{"formula": "CrNbS4", "case": "sheet", "xc": "LDA", "remark": "not the ground state", "work function [eV]": 5.6}